DFT results

crystal & case & functional & remark & result \\
\hline
bare rutile SnO2(110) & ordered monolayer of the carboxylic acid C19H38O2 (R-COOH → RCOO* + H*, R = octadecyl, H* on a surface anion) & optB88-vdW on rev-vdW-DF2 geometries & not checked against measurements; sensitive to the slab's thickness; a small difference, which magnifies errors & energy change per molecule added on taking the packing density from 2.33 to 3.11 per nm² (negative if energy is released) -4.2 eV \\
uncovered (110) surface of GeO$_{2}$ with the rutile structure & ordered monolayer of the thiol C6H6S (R-SH → RS* + H*, R = phenyl, H* on a surface anion) & rev-vdW-DF2 & not checked against measurements; sensitive to the slab's thickness; a small difference, which magnifies errors; at one density or more, not every molecule is bonded to the surface; at one density or more, protons moved, so the layer isn't quite the equation's product & energy change per molecule added on taking the packing density from 3.74 to 4.20 per nm² (negative if energy is released) -1.4 eV \\
clean Cu(110) & ordered monolayer of the phosphonic acid C6H7O3P (R-PO(OH)2 → RPO3H* + ½ H2, R = phenyl) & r2SCAN+rVV10 on rev-vdW-DF2 geometries & not checked against measurements; a thicker slab binds a little more weakly; a small difference, which magnifies errors; at one density or more, a proton has passed between the heads, so the equation gives their average form & energy change per molecule added on taking the packing density from 3.72 to 4.46 per nm² (negative if energy is released) -1.8 eV \\
bare GaN(10-10) & ordered monolayer of the phosphonic acid C6H2F5O3P (R-PO(OH)2 → RPO3H* + H*, R = pentafluorophenyl, H* on a surface anion) & rev-vdW-DF2 & not checked against measurements; a small difference, which magnifies errors; at one density or more, protons moved, so the layer isn't quite the equation's product & energy change per molecule added on taking the packing density from 2.43 to 3.04 per nm² (negative if energy is released) -6.1 eV; energy change per molecule added on taking the packing density from 3.04 to 4.06 per nm² (negative if energy is released) -1.6 eV \\
clean Al(111) & ordered monolayer of C6H6O (R-OH → RO* + ½ H2, R = phenyl) & r2SCAN+rVV10 on rev-vdW-DF2 geometries & not checked against measurements; a thicker slab binds a little more weakly; a small difference, which magnifies errors & energy change per molecule added on taking the packing density from 3.63 to 4.15 per nm² (negative if energy is released) -1.2 eV; energy change per molecule added on taking the packing density from 4.15 to 4.84 per nm² (negative if energy is released) -2.0 eV \\
clean (100) facet of MgO & ordered monolayer of the thiol C6H6S (R-SH → RS* + H*, R = phenyl, H* on a surface anion) & optB88-vdW on rev-vdW-DF2 geometries & not checked against measurements; a small difference, which magnifies errors; at one density or more, protons moved, so the layer isn't quite the equation's product & energy change per molecule added on taking the packing density from 3.25 to 3.79 per nm² (negative if energy is released) -1.0 eV; energy change per molecule added on taking the packing density from 3.79 to 4.55 per nm² (negative if energy is released) -1.1 eV \\
bare ZnO(10-10) in the wurtzite structure & ordered monolayer of the phosphonic acid C11H25O4P (R-PO(OH)2 → RPO3H* + H*, R = 11-hydroxyundecyl, H* on a surface anion) & rev-vdW-DF2 & not checked against measurements; a small difference, which magnifies errors; at one density or more, protons moved, so the layer isn't quite the equation's product & energy change per molecule added on taking the packing density from 2.39 to 2.98 per nm² (negative if energy is released) -4.0 eV \\
pristine m-ZrO$_{2}$(001) & ordered monolayer of the alcohol C10H5F17O (R-OH → RO* + H*, R = 1H,1H,2H,2H-perfluorodecyl, H* on a surface anion) & BEEF-vdW on rev-vdW-DF2 geometries & not checked against measurements; the surface may rebuild to a lower form; a small difference, which magnifies errors & energy change per molecule added on taking the packing density from 2.48 to 3.73 per nm² (negative if energy is released) -1.8 eV \\
clean Ir(111) & ordered monolayer of the phosphonic acid C6H2F5O3P (R-PO(OH)2 → RPO3H* + ½ H2, R = pentafluorophenyl) & rev-vdW-DF2 & not checked against measurements; a thicker slab probably binds a little more strongly; a small difference, which magnifies errors & energy change per molecule added on taking the packing density from 2.62 to 3.14 per nm² (negative if energy is released) -2.1 eV; energy change per molecule added on taking the packing density from 3.14 to 3.93 per nm² (negative if energy is released) -2.0 eV \\
clean Re(0001) & ordered monolayer of the amine C18H39N (R-NH2 → RNH2*, R = octadecyl) & r2SCAN+rVV10 on rev-vdW-DF2 geometries & not checked against measurements; a small difference, which magnifies errors & energy change per molecule added on taking the packing density from 3.81 to 4.36 per nm² (negative if energy is released) -1.2 eV; energy change per molecule added on taking the packing density from 4.36 to 5.08 per nm² (negative if energy is released) -1.7 eV \\
bare Au(111) & ordered monolayer of the phosphonic acid C2H7O3P (R-PO(OH)2 → RPO3H* + ½ H2, R = ethyl) & rev-vdW-DF2 & not checked against measurements; without the herringbone reconstruction; a small difference, which magnifies errors & energy change per molecule added on taking the packing density from 3.43 to 3.92 per nm² (negative if energy is released) -0.6 eV; energy change per molecule added on taking the packing density from 3.92 to 4.58 per nm² (negative if energy is released) -0.6 eV \\
bare Ag(111) & ordered monolayer of the alcohol C8H18O (R-OH → RO* + ½ H2, R = octyl) & r2SCAN+rVV10 on rev-vdW-DF2 geometries & not checked against measurements; a small difference, which magnifies errors & energy change per molecule added on taking the packing density from 3.97 to 4.63 per nm² (negative if energy is released) -0.8 eV; energy change per molecule added on taking the packing density from 4.63 to 5.56 per nm² (negative if energy is released) -0.4 eV \\
clean (110) facet of RuO$_{2}$ & ordered monolayer of the sulfonic acid C12H26O3S (R-SO3H → RSO3* + H*, R = dodecyl, H* on a surface anion) & optB88-vdW on rev-vdW-DF2 geometries & not checked against measurements; r2SCAN+rVV10's magnetism here may be an artefact; a small difference, which magnifies errors; at one density or more, without spin, though the layer may be magnetic & energy change per molecule added on taking the packing density from 2.55 to 3.40 per nm² (negative if energy is released) -2.5 eV \\
diamond(111), with one H on each top C atom & ordered monolayer of the alkyne C10H18 (C-H* + R-C≡CH → C-CH=CHR*, R = octyl) & optB88-vdW on rev-vdW-DF2 geometries & not checked against measurements; a small difference, which magnifies errors & energy change per molecule added on taking the packing density from 3.65 to 4.56 per nm² (negative if energy is released) -2.3 eV; energy change per molecule added on taking the packing density from 4.56 to 5.21 per nm² (negative if energy is released) -2.0 eV \\
clean (10-10) facet of AlN & ordered monolayer of the carboxylic acid C12H25NO2 (R-COOH → RCOO* + H*, R = 11-aminoundecyl, H* on a surface anion) & BEEF-vdW on rev-vdW-DF2 geometries & not checked against measurements; a small difference, which magnifies errors & energy change per molecule added on taking the packing density from 2.59 to 3.24 per nm² (negative if energy is released) -5.1 eV; energy change per molecule added on taking the packing density from 3.24 to 4.32 per nm² (negative if energy is released) -2.8 eV \\
clean (110) facet of NiAl & ordered monolayer of the carboxylic acid C7H5F9O2 (R-COOH → RCOO* + ½ H2, R = 1H,1H,2H,2H-perfluorohexyl) & optB88-vdW on rev-vdW-DF2 geometries & not checked against measurements; a small difference, which magnifies errors & energy change per molecule added on taking the packing density from 2.47 to 2.89 per nm² (negative if energy is released) -2.9 eV; energy change per molecule added on taking the packing density from 2.89 to 3.46 per nm² (negative if energy is released) -1.7 eV \\
clean (100) facet of TiN & ordered monolayer of the amine C4H11N (R-NH2 → RNH2*, R = butyl) & rev-vdW-DF2 & not checked against measurements; a small difference, which magnifies errors & energy change per molecule added on taking the packing density from 3.20 to 3.74 per nm² (negative if energy is released) -0.6 eV; energy change per molecule added on taking the packing density from 3.74 to 4.48 per nm² (negative if energy is released) -0.9 eV \\
clean (100) facet of TiC & ordered monolayer of the carboxylic acid C13H26O2 (R-COOH → RCOO* + ½ H2, R = dodecyl) & r2SCAN+rVV10 on rev-vdW-DF2 geometries & not checked against measurements; a small difference, which magnifies errors & energy change per molecule added on taking the packing density from 3.57 to 4.29 per nm² (negative if energy is released) -2.0 eV; energy change per molecule added on taking the packing density from 4.29 to 5.36 per nm² (negative if energy is released) -1.6 eV \\
clean anatase TiO$_{2}$(101) surface & ordered monolayer of the phosphonic acid C11H26NO3P (R-PO(OH)2 → RPO3H* + H*, R = 11-aminoundecyl, H* on a surface anion) & rev-vdW-DF2 & not checked against measurements; a small difference, which magnifies errors & energy change per molecule added on taking the packing density from 2.58 to 3.45 per nm² (negative if energy is released) -2.8 eV \\
bare Ru(0001) & ordered monolayer of the phosphonic acid C12H27O3P (R-PO(OH)2 → RPO3H* + ½ H2, R = dodecyl) & BEEF-vdW on rev-vdW-DF2 geometries & not checked against measurements; a small difference, which magnifies errors & energy change per molecule added on taking the packing density from 3.17 to 3.97 per nm² (negative if energy is released) -2.2 eV; energy change per molecule added on taking the packing density from 3.97 to 4.54 per nm² (negative if energy is released) -0.6 eV \\
clean α-Al$_{2}$O$_{3}$(1-102) surface & ordered monolayer of the amine C4H11N (R-NH2 → RNH2*, R = butyl) & rev-vdW-DF2 & not checked against measurements; a small difference, which magnifies errors & energy change per molecule added on taking the packing density from 2.74 to 4.11 per nm² (negative if energy is released) -1.9 eV \\
H–Ge(111) (one H on each surface Ge) & ordered monolayer of the alkene C10H20 (Ge-H* + R-CH=CH2 → Ge-CH2CH2R*, R = octyl) & r2SCAN+rVV10 on rev-vdW-DF2 geometries & not checked against measurements; a small difference, which magnifies errors & energy change per molecule added on taking the packing density from 3.61 to 4.81 per nm² (negative if energy is released) -2.2 eV \\
clean Nb(110) & ordered monolayer of the phosphonic acid C6H7O3P (R-PO(OH)2 → RPO3H* + ½ H2, R = phenyl) & rev-vdW-DF2 & not checked against measurements; a small difference, which magnifies errors; at one density or more, a packing that reacted further is lower, so the layer may not last & energy change per molecule added on taking the packing density from 4.34 to 5.21 per nm² (negative if energy is released) -0.1 eV \\
clean Rh(111) & ordered monolayer of the alcohol C8H18O (R-OH → RO* + ½ H2, R = octyl) & optB88-vdW on rev-vdW-DF2 geometries & not checked against measurements; a small difference, which magnifies errors & energy change per molecule added on taking the packing density from 4.02 to 4.60 per nm² (negative if energy is released) -0.9 eV; energy change per molecule added on taking the packing density from 4.60 to 5.36 per nm² (negative if energy is released) -0.6 eV \\